First-principles data

When a N-for-O substitution adjacent to a C-for-O substitution in sapphire (aluminium oxide) (charge +1, spin 1, about C1 symmetry, nucleus: Al with 5 O at 1.86 to 1.99 Å and 1 C at 2.02 Å, 2.02 Å from the atom with the most spin) is calculated with hybrid DFT (HSE06) (remark: the ground state is unsure; the isotropic part lacks core polarization), the smallest-magnitude principal value of the ²⁷Al hyperfine tensor is 56.3 MHz, the intermediate-magnitude principal value of the ²⁷Al hyperfine tensor is 56.6 MHz and the ²⁷Al principal hyperfine constant A_ii (largest in magnitude) is 78.2 MHz.
We ran hybrid DFT (HSE06) on an As-for-Al substitution in wurtzite aluminium nitride (charge +1, spin 1/2, about Cs symmetry, nucleus: Al with 4 N at 1.87 to 1.91 Å, 1.91 Å from the atom with the most spin) (remark: this charge is never the stable one; the isotropic part lacks core polarization) and found that its smallest-magnitude principal value of the ²⁷Al hyperfine tensor is -6.64 MHz, its intermediate-magnitude principal value of the ²⁷Al hyperfine tensor is -8.41 MHz and its ²⁷Al principal hyperfine constant A_ii (largest in magnitude) is -9.19 MHz.
We ran hybrid DFT (HSE06) on Al on Hf's site next to F on O's site in monoclinic HfO2 [P21/c] (charge +1, spin 1/2, on the O site with 3 Hf at a mean 2.08 Å, about C1 symmetry, nucleus: Al with 5 O at 1.84 to 2.00 Å, part of the defect, 2.91 Å from the atom with the most spin) (remark: a lower, rearranged state exists; the isotropic part lacks core polarization) and found that its smallest-magnitude principal value of the ²⁷Al hyperfine tensor is -4.47 MHz, its intermediate-magnitude principal value of the ²⁷Al hyperfine tensor is -5.51 MHz and its ²⁷Al principal hyperfine constant A_ii (largest in magnitude) is -5.98 MHz.
We ran hybrid DFT (HSE06) on an Al-for-Si substitution adjacent to an Al-for-Si substitution in low quartz (silicon dioxide) (charge -1, spin 1/2, about C1 symmetry, nucleus: Al with 4 O at 1.70 to 1.81 Å, part of the defect, 1.81 Å from the atom with the most spin) (remark: the isotropic part lacks core polarization) and found that its smallest-magnitude principal value of the ²⁷Al hyperfine tensor is -23.9 MHz, its intermediate-magnitude principal value of the ²⁷Al hyperfine tensor is -27.6 MHz and its ²⁷Al principal hyperfine constant A_ii (largest in magnitude) is -27.8 MHz.
We ran hybrid DFT (HSE06) on an Al-for-Ti substitution in tetragonal strontium titanium oxide (charge +1, spin 1, about C1 symmetry, nucleus: Al with 6 O at 1.87 to 1.94 Å, part of the defect, 1.94 Å from the atom with the most spin) (remark: some of the distortion may be the host's own; the isotropic part lacks core polarization) and found that its smallest-magnitude principal value of the ²⁷Al hyperfine tensor is -17.9 MHz, its intermediate-magnitude principal value of the ²⁷Al hyperfine tensor is -17.9 MHz and its ²⁷Al principal hyperfine constant A_ii (largest in magnitude) is -18.9 MHz.
We ran hybrid DFT (HSE06) on Al on Ga's site next to Zn on Ga's site in InGaZnO4 [P2/m] (Ga and Zn ordered in rows, charge 0, spin 1/2, about Cs symmetry, nucleus: Al with 5 O at 1.81 to 1.93 Å, part of the defect, 1.84 Å from the atom with the most spin) (remark: the isotropic part lacks core polarization) and found that its smallest-magnitude principal value of the ²⁷Al hyperfine tensor is -24.0 MHz, its intermediate-magnitude principal value of the ²⁷Al hyperfine tensor is -26.9 MHz and its ²⁷Al principal hyperfine constant A_ii (largest in magnitude) is -27.1 MHz.
When the O interstitial adjacent to an Al-for-Si substitution in 4H-carborundum (4H polytype, charge 0, spin 1/2, on the quasi-cubic site of Si, about Cs symmetry, nucleus: Al with 1 O at 1.86 Å and 4 C at 1.93 to 2.36 Å, part of the defect, 2.36 Å from the atom with the most spin) is calculated with hybrid DFT (HSE06) (remark: the isotropic part lacks core polarization), the smallest-magnitude principal value of the ²⁷Al hyperfine tensor is -8.60 MHz, the intermediate-magnitude principal value of the ²⁷Al hyperfine tensor is -10.9 MHz and the ²⁷Al principal hyperfine constant A_ii (largest in magnitude) is -12.0 MHz.
When Al on Ga's site next to interstitial N in wurtzite GaN [P63mc] (charge +1, spin 1, about Cs symmetry, nucleus: Al with 4 N at 1.85 to 1.90 Å, part of the defect, 2.69 Å from the atom with the most spin) is calculated with hybrid DFT (HSE06) (remark: the isotropic part lacks core polarization), the smallest-magnitude principal value of the ²⁷Al hyperfine tensor is 22.2 MHz, the intermediate-magnitude principal value of the ²⁷Al hyperfine tensor is 22.8 MHz and the ²⁷Al principal hyperfine constant A_ii (largest in magnitude) is 35.3 MHz.
We ran hybrid DFT (HSE06) on the Fe interstitial adjacent to an Al substitutional in elemental silicon-I (charge 0, spin 3/2, about Cs symmetry, nucleus: Al with 4 Si at 2.38 to 2.49 Å and 1 Fe at 2.46 Å, part of the defect, 2.46 Å from the atom with the most spin) (remark: the isotropic part lacks core polarization) and found that its smallest-magnitude principal value of the ²⁷Al hyperfine tensor is -2.99 MHz, its intermediate-magnitude principal value of the ²⁷Al hyperfine tensor is -3.09 MHz and its ²⁷Al principal hyperfine constant A_ii (largest in magnitude) is -5.03 MHz.